DFT results

Heusler FeCo2Ge in Fm-3m, +2.4% strain applied along the [110] axis | r²SCAN | volume: 11.7 Å^3/atom
Ca4Mg4Sn3Ge in I4mm | r²SCAN | formation energy: -0.62 eV per atom